First-principles data

- Sc2Mn3Fe (Cmcm): DFT (r2SCAN) (remark: the magnetic order is undecided) largest site-resolved magnetic moment 3.37 μ_B, saturation magnetic polarisation J_s 0.42 T, abs(P(E_F)) 1 %, magnetic energy difference ΔE = E_other − E_FM (lowest-energy other order) -130 meV per magnetic atom
- Ti5K2Te8 (Pm, #6): DFT (r2SCAN) (remark: the magnetic order is undecided) largest site-resolved magnetic moment 1.21 μ_B, saturation magnetic polarisation J_s 0.17 T, abs(P(E_F)) 100 %, magnetic energy difference ΔE = E_other − E_FM (lowest-energy other order) 0.1 meV per magnetic atom
- W2ZrO7 (Pc, #7): r2SCAN+rVV10 largest site-resolved magnetic moment 0.13 μ_B, saturation magnetic polarisation J_s 0.01 T, abs(P(E_F)) 16 %
- GaLiGeSiN4 (Pc, #7): r2SCANh net magnetic moment μ 0.00 μB per atom
- V4Si4O13 (P-1, #2): r2SCAN+U net magnetic moment μ 0.00 μB per atom
- CoSi(BO3)2 (R-3): r2SCAN+U (remark: the magnetic order is undecided) net magnetic moment μ 0.30 μB per atom
- (110)-oriented AlMoFe2 surface (Fm-3m, #225): DFT (r2SCAN) work function 4.72 eV
- AgAcPo2 (R-3m, #166): hybrid DFT (HSE06) calculated direct gap E_g^dir 1.19 eV, bandgap calculated with spin–orbit coupling (SOC) 0.54 eV
- Ni2Pd4Ag (I4/mmm), (105) surface: DFT (r2SCAN) work function 4.67 eV
- GaNi3Mn2 (C2/m, #12): DFT (r2SCAN) mean atomic volume 12.1 Å^3/atom
- Hf2MnCaSe6 (P312, #149): DFT (r2SCAN) calculated band gap E_g 1.09 eV
- Mg5CBi2 (Pnma, #62): r2SCAN+rVV10 mean atomic volume 20.9 Å^3/atom
- ZrBi2CaS6 (P21/c, #14): DFT (r2SCAN) crystallographic density D_x 4.84 g/cm³, crystal binding energy relative to isolated atoms 4.22 eV per atom
- RhPt3O5 (Pmm2, #25): DFT (r2SCAN) largest site-resolved magnetic moment 0.64 μ_B, saturation magnetic polarisation J_s 0.00 T, abs(P(E_F)) 0.00 %, magnetic energy difference ΔE = E_other − E_FM (lowest-energy other order) -12 meV per magnetic atom
- Zn2Ru4Fe2Mo2TiSb (I4/mmm, #139): DFT (r2SCAN) net magnetic moment μ 0.00 μB per atom
- Al2Se3 (Cmc21), no spin: r2SCAN+rVV10 ΔE_f -0.98 eV per atom; vs experiment: Al2Se3 (phase not stated): formation enthalpy -135 kcal/mol, or -1.17 eV/atom (298 K)
- InGeO (Fm-3m, #225): DFT (r2SCAN) crystallographic density D_x 4.57 g/cm³, crystal binding energy relative to isolated atoms 3.67 eV per atom, D(E_F) 0.158 per eV per atom
- NiFe10O16 (C2221): r2SCAN+U crystallographic density D_x 4.96 g/cm³, energy relative to the most stable decomposition products 16 meV atom⁻¹
- Zr3BN5 (P-62m, #189): DFT (r2SCAN) mean atomic volume 11.7 Å^3/atom
- Cu3Ir18Ta19 (P4/mmm, #123): DFT (r2SCAN) incompressibility 279 GPa
- BaRb2I4 (I-42d, #122): DFT (r2SCAN) net magnetic moment μ 0.00 μB per atom
- VAl2Cd4Li5S12 (P-4, #81): DFT (r2SCAN) ΔE_f -1.14 eV per atom
- Ga5InN4 (P3m1, #156): DFT (r2SCAN) crystallographic density D_x 6.31 g/cm³, energy relative to the most stable decomposition products 23 meV atom⁻¹, crystal binding energy relative to isolated atoms 4.07 eV per atom, D(E_F) 0.08 per eV per atom
- (151)-oriented FeMnB surface (Cmcm, #63): DFT (r2SCAN) surface energy γ 2.57 J m⁻²
- Y2Be2B2O10H4 (P21, #4): DFT (r2SCAN) crystallographic density D_x 3.90 g/cm³, energy relative to the most stable decomposition products 38 meV atom⁻¹, crystal binding energy relative to isolated atoms 5.86 eV per atom
- BeCs6Ge8 (Fmm2, #42): hybrid DFT (HSE06) calculated band gap E_g 1.43 eV
- In2Ge3N4 (R-3m, #166): DFT (r2SCAN) net magnetic moment μ 0.00 μB per atom
- MoSb (Pnma): r2SCAN+rVV10 mean atomic volume 19.4 Å^3/atom
- Si3As5 (C2/m, #12), non-spin-polarized: r2SCAN+rVV10 mean atomic volume 24.5 Å^3/atom
- Ni2CoV3Si3 (Pnma, #62): DFT (r2SCAN) calculated band gap E_g 0.00 eV
- (10-10)-oriented Os2Fe2Li2O9 surface (P-3c1, #165): DFT (r2SCAN) ionization potential 5.11 eV
- Co3TiS5 (I-4): r2SCAN+rVV10 ΔE_f -0.78 eV per atom